Within ωB97M-V//ωB97X-D3(BJ), the vapor-phase conversion of RhCl3 and GeH4 into RhHCl2 and GeH3Cl by exchange of ligands (remark: not checked against measurements; a ground state's spin is unsure; a lower saddle may exist) is found to have a TS enthalpy at 298 K relative to separated reactants (singlet pathway, step 2 of 2) of -85.5 kJ mol⁻¹.

the gas-phase protolysis MoCp2Cl2 + HI → MoCpCl2I + CpH was studied in PW6B95-D3(BJ)//ωB97X-D3(BJ) (remark: the same calculation in ωB97M-V missed its lab check on activation energies), where its relative enthalpy of the triplet transition state for step 1 of 2 at 298 K (separated reactants = 0) equals 129.9 kJ mol⁻¹.

Within r²SCAN-D4//ωB97X-D3(BJ), the gas-phase ligand exchange Ir(CH2CHCHCH2)Cp + Al(CH3)3 → Ir(CH2CHCHCH2)(CH3) + Al(CH3)2Cp (remark: not checked against measurements) is found to have a TS enthalpy at 298 K relative to separated reactants (singlet pathway, step 2 of 2) of 59.8 kJ mol⁻¹.

Within r²SCAN-D4//ωB97X-D3(BJ), the gas-phase ligand exchange HfCl4 + BBr3 → HfBrCl3 + BBr2Cl (remark: not checked against measurements) is found to have a TS enthalpy at 298 K relative to separated reactants (singlet pathway, step 1 of 2) of 13.4 kJ mol⁻¹.

the addition channel of the gas-phase CrO2Cl2 + BCl3 reaction leading to CrO(BCl2O)Cl3 was studied in PW6B95-D3(BJ)//ωB97X-D3(BJ) (remark: not checked against measurements; part of the path wasn't followed, so the barrier may be higher), where its TS enthalpy at 298 K relative to separated reactants (singlet pathway, step 2 of 2) equals 46.2 kJ mol⁻¹.

the gas-phase ligand exchange Ru(acac)3 + BH3 → RuH(acac)2 + BH2OC(CH3)(CHC(CH3)(O)) (acac: acetylacetonate) was studied in ωB97M-V//ωB97X-D3(BJ) (remark: not checked against measurements), where its transition-state enthalpy at 298 K relative to the separated reactants, doublet path, step 1 of 2 equals -22.4 kJ mol⁻¹.

the addition channel of the gas-phase CrO2Cl2 + NH3 reaction leading to Cr(NH2O)(OH)Cl2 was studied in ωB97M-V//ωB97X-D3(BJ) (remark: not checked against measurements; spin-contaminated; part of the path wasn't followed, so the barrier may be higher; one step's saddle wasn't found in DFT), where its TS enthalpy at 298 K relative to separated reactants (singlet pathway, step 1 of 2) equals 76.9 kJ mol⁻¹.

Within PBE0-D3(BJ)//ωB97X-D3(BJ), the vapor-phase conversion of Ti(CH3)Cl3 and Al(C2H5)3 into Ti(C2H5)Cl3 and Al(C2H5)2(CH3) by exchange of ligands (remark: not checked against measurements) is found to have a TS enthalpy at 298 K relative to separated reactants (singlet pathway, step 1 of 2) of 7.3 kJ mol⁻¹.